Compound & Space group & Case & Theory & Result \\
\hline
ZrS$_2$ (zirconium disulphide) & - & thin (001)-oriented layer, about 13 Å thick, with O for the outermost S & PBEsol & average distance from each atom to its closest neighbor 2.361 Å; vertical distance between the top and bottom atoms 10.21 Å; substituent–host nearest-neighbor distance in the film 1.978 Å \\
As$_2$Ga$_3$P(100) surface & C2 & 17.8 Å film & r2SCAN & average distance from each atom to its closest neighbor 2.388 Å; distance between the top and bottom atomic planes of the slab 16.42 Å; minimum interatomic distance 2.322 Å \\
Ga$_2$VZn & - & thin (100)-oriented layer, about 9 Å thick, with Ti for the outermost V & PBEsol & average distance from each atom to its closest neighbor 2.590 Å; vertical distance between the top and bottom atoms 7.521 Å; substituent–host nearest-neighbor distance in the film 2.620 Å \\
BaPd2Ge & P63/mmc & (11-20) surface, 6.6 Å film & r2SCAN & average distance from each atom to its closest neighbor 2.681 Å; distance between the top and bottom atomic planes of the slab 4.856 Å; minimum interatomic distance 2.481 Å \\
Fe$_2$Mo(10-10) surface & P6$_3$/mmc & 8.0 Å film & PBEsol & average distance from each atom to its closest neighbor 2.379 Å; distance between the top and bottom atomic planes of the slab 6.920 Å; minimum interatomic distance 2.186 Å \\
HfTe(11-20) surface & P-6m2 & 9.2 Å film & r2SCAN & average distance from each atom to its closest neighbor 2.859 Å; distance between the top and bottom atomic planes of the slab 8.279 Å; minimum interatomic distance 2.833 Å \\
wolframite-type magnesium molybdate(001) surface & P2/c & 9.8 Å film & HSE06 & average distance from each atom to its closest neighbor 1.805 Å; distance between the top and bottom atomic planes of the slab 9.680 Å; minimum interatomic distance 1.737 Å \\
Sc$_6$SnZn$_5$(010) surface & Cmmm & 14.2 Å film & r2SCAN & average distance from each atom to its closest neighbor 2.869 Å; distance between the top and bottom atomic planes of the slab 12.11 Å; minimum interatomic distance 2.835 Å \\
Zr2Ru3PdSi3 & Amm2 & (010) surface, 5.4 Å film & r2SCAN & average distance from each atom to its closest neighbor 2.473 Å; distance between the top and bottom atomic planes of the slab 3.964 Å; minimum interatomic distance 2.379 Å \\
PPtY(11-20) surface & P-6m2 & 12.2 Å film & r2SCAN & average distance from each atom to its closest neighbor 2.543 Å; distance between the top and bottom atomic planes of the slab 10.44 Å; minimum interatomic distance 2.329 Å \\
InLa$_2$Ni$_2$(100) surface & P4/mbm & 11.3 Å film & r2SCAN & average distance from each atom to its closest neighbor 2.692 Å; distance between the top and bottom atomic planes of the slab 10.31 Å; minimum interatomic distance 2.426 Å \\
CuGaSrZn$_2$(010) surface & Imm2 & 8.5 Å film & r2SCAN & average distance from each atom to its closest neighbor 2.614 Å; distance between the top and bottom atomic planes of the slab 6.464 Å; minimum interatomic distance 2.420 Å \\
Ag$_3$Al(001) surface & C2/c & 9.4 Å film & r2SCAN & average distance from each atom to its closest neighbor 2.790 Å; distance between the top and bottom atomic planes of the slab 7.333 Å; minimum interatomic distance 2.763 Å \\
Cl$_2$Cs$_2$F$_4$Rh(100) surface & I4/mmm & 10.4 Å film & HSE06 & average distance from each atom to its closest neighbor 2.302 Å; distance between the top and bottom atomic planes of the slab 9.520 Å; minimum interatomic distance 1.887 Å \\
I$_5$In$_4$Tl(100) surface & Immm & 9.6 Å film & HSE06 & average distance from each atom to its closest neighbor 3.295 Å; distance between the top and bottom atomic planes of the slab 7.470 Å; minimum interatomic distance 3.272 Å \\
Mg$_3$BN$_3$ (magnesium boronitride) & P6$_3$/m & (0001) surface, 11.2 Å film & HSE06 & average distance from each atom to its closest neighbor 1.742 Å; distance between the top and bottom atomic planes of the slab 9.228 Å; minimum interatomic distance 1.495 Å \\